| Compound | System | Theory | Work function [eV] |
|---|---|---|---|
| SrPd2P4 | thin (100)-oriented layer, ~10 Å thick, indexed on the ordered crystal's axes, outermost P replaced by Sb | BEEF-vdW | 4.15 |